Calculated properties

## the reaction SiCl3CH3* → CH3* + SiCl3* on Si-terminated NiSi2(111)
harmonic transition-state theory on RPBE//rev-vdW-DF2 results
log10 of the reverse rate constant in s⁻¹ at 300 °C, per site at unit coverages: -5.0
log10 of the probability of reaction per surface impingement from the gas at 300 °C: -19.6

## (10-10) 180° domain wall in wurtzite Al0.741Mg0.130Ti0.130N, the zigzag inversion boundary IDB*, one random arrangement of 216 sites
r²SCAN+rVV10 results
remark: not checked against measurements
domain wall energy: 191 mJ/m²
average domain wall migration barrier per unit area for a one-step advance of a flat wall: 368 mJ/m²

## gas-phase reaction Ca(OiPr)2 → Ca(OH)(OiPr) + propene
r²SCAN-D4//PBE0-D3(BJ) results
remark: not checked against measurements
enthalpy of activation at 298 K (one step): 258.0 kJ/mol

## zinc-blende InAs, Te on the As site, charge +1
HSE06 results
radial distance R of the 4 nearest In atoms from Te: 2.88 angstrom
Te–In bond-stretching stiffness for each of the 4 In atoms closest to Te: 3.3 eV/Å²

## nitrogen-on-oxygen substitutional defect in InGaZnO4 (amorphous, low density, 5.24 g/cm³), at an O site originally bonded to Ga at 1.84 Å, Ga at 1.84 Å, Zn at 2.04 Å
DD-PBE0 results
remark: a learned potential made the glass; not checked against measurements, and a related check on crystals missed; a single hole may be bound too weakly; one site in one model
donor ionization energy (0/+1): 1.72 eV
transition level ε(−1/0) measured down from the CBM: 0.97 eV
transition level ε(0/+1) measured from the VBM: 2.02 eV
acceptor ionization energy (−1/0): 2.77 eV

## 4H-SiC, C–C complex (C_i–C_i), 4H polytype, charge +1, spin 1/2, about Cs symmetry, nucleus: C with 1 C at 1.39 Å and 3 Si at 1.88 to 1.89 Å, 1.39 Å from the atom with the most spin
PBEsol on HSE06 geometries results
¹³C Fermi contact term a: 0.35 MHz
anisotropic ¹³C HFC A_aniso (A∥ = A_iso + 2A_aniso): 9.78 MHz
Voronoi spin population of the atom: 0.091 electrons

## clean Cu(111) surface, reaction HfCp(NMe2)3 → C11H22HfN3* + H* (by C-H scission; HfCp(NMe2)3 = (cyclopentadienyl)tris(dimethylamido)hafnium) at a full inhibitor layer of acetic acid (bound by AcOH → C2H3O2* + ½ H2; 6.7 per nm²), less one molecule per cell,, 1.48 nm² cell
r²SCAN+rVV10 results
remark: an unconfirmed saddle
reacting C-H distance at the transition state: 1.85 angstrom
reacting H-Cu distance at the transition state: 1.88 angstrom
reacting C-Cu distance at the transition state: 3.16 angstrom

## Si segregant at the Ti-terminated Mo(110)/TiN(111) coincidence interface, one solute atom per 0.98 nm², matched at 14:13 surface cells, rotated by 0.8°, TiN strained by 0.2% and -2.7%
r2SCAN results
remark: this method missed its lab check; an idealized interface, with no sites tried inside the TiN
Rice-Wang strengthening energy per solute atom (positive = strengthening, negative = embrittling), solute remaining on the Mo surface: -0.72 eV
change in work of separation per area for cleavage that leaves the solute on molybdenum: -0.12 J/m^2

## reaction 3 Al3Ti(s) + AlH3(N(CH3)3)(g) → AlN(s) + 3 TiC(s) + 9 Al(s) + 6 H2(g)
r²SCAN+rVV10//rev-vdW-DF2 results
remark: this method missed its lab check, putting depositions too far uphill
ΔEel for the reaction: -2.65 eV
reaction free energy at 200 °C with each gas at 1 bar: -6.51 eV
reaction free energy at 300 °C with each gas at 1 bar: -7.09 eV
reaction free energy at 400 °C with each gas at 1 bar: -7.68 eV

## amorphous In-Ga-Zn oxide (In:Ga:Zn = 2:1:2), O atom (bonded to 1 In and 3 Zn; 3.31 Å from the defect) at an O vacancy (charge +2; the missing O was bonded to 3 In; nearest metals In at 2.2 Å, In at 2.9 Å, In at 3.0 Å, Zn at 3.1 Å and Ga at 3.6 Å)
LAK on r²SCAN geometries results
remark: such values missed their lab check; a learned potential made the glass
oxygen-17 quadrupolar coupling C_Q: -4.03 MHz

## hydroxylated α-Al2O3(0001), with 15.3 bridging OH per nm², reaction O-H* + O-ZnEt* → (O)2Zn* + C2H6 (later ligand exchange; following O-H* + ZnEt2 → O-ZnEt* + C2H6; the grafted Zn is bonded to one O and two OH of the surface), 1.37 nm² cell
rev-vdW-DF2//r²SCAN+rVV10 results
remark: not checked against measurements
reaction energy to the separated products: 0.47 eV
reaction energy, final state = products on the surface before desorption: 0.26 eV
desorption energy of the gaseous product: 0.21 eV

## HfGe2 (space group No. 63), r2SCAN structure, axes c < a < b
LAK results
ρ₀λ product along a (constant mean free path approximation): 18.5 ×10⁻¹⁶ Ω m²
product of bulk resistivity and electron mean free path for current along b, with constant mean free path: 44.4 ×10⁻¹⁶ Ω m²
resistivity–mean free path product for transport along c, constant-λ approximation: 15.8 ×10⁻¹⁶ Ω m²
ρλ product (constant mean free path, from the direction-averaged conductivity): 21.5 ×10⁻¹⁶ Ω m²

## dissociation of adsorbed N2H4 into 2 adsorbed NH2 on Rh(111) with 3.0 preadsorbed CH2CHCH2 per nm², 1.01 nm² cell
harmonic transition-state theory on rev-vdW-DF2 results
remark: this method missed its lab check on clean surfaces' barriers
log10 of the rate constant of the forward reaction in s⁻¹ at 200 °C: 9.6
log10 of the rate constant of the forward reaction in s⁻¹ at 300 °C: 10.0
log10 of the rate constant of the forward reaction in s⁻¹ at 400 °C: 10.4
log10 of the reverse rate constant in s⁻¹ at 300 °C, per site at unit coverages: -2.3

## polar orthorhombic (Pca21) HfO2 with Er on 6.25% of the cation sites and compensating vacancies on 1.56% of the O sites, (001) film at -2% biaxial strain, one quasi-random Hf30Er2O63 cell, single domain, axis 1 the long one and 3 along the polarization as counted from fluorite
r²SCAN+rVV10 results
remark: not checked against measurements
piezoelectric modulus d33,f of a laterally clamped film along the surface normal: -1.94 pm/V

## gaseous PdOBr, name: bromooxopalladium
binary-encounter-Bethe (BEB) theory on Hartree-Fock orbitals with an ωB97M-V threshold results
remark: not checked against measurements; its ionization threshold is unsure; Hartree-Fock's electronic state may differ from DFT's
total cross section for ionization by electron impact at 10 eV: 0.00829 Å²
total cross section for ionization by electron impact at 12 eV: 0.784 Å²
total cross section for ionization by electron impact at 15 eV: 2.17 Å²
total cross section for ionization by electron impact at 20 eV: 4.44 Å²
total cross section for ionization by electron impact at 30 eV: 7.37 Å²
total cross section for ionization by electron impact at 50 eV: 9.66 Å²

## isolated Sr⁰–Sb⁰ atom pair, lowest electronic state found, classical scattering by the repulsive part of the potential, by centre-of-mass energy
scalar-relativistic MP2 results
remark: not checked against measurements
transport cross section at 100 eV: 5.56 Å²
transport cross section at 300 eV: 3.39 Å²
transport cross section at 1000 eV: 1.86 Å²
transport cross section at 3000 eV: 0.979 Å²